DFT results

At the PBE level, a sheet of Cu2SO4 shows an in-plane ⟨Y2D⟩ of 31.32 N/m.